Computed values

tantalum disilicide (TaSi$_2$) (P3$_1$12, #151) | DFT (PBE) | DOS within ~0.4 eV of E$_F$ 0.304 states/eV per atom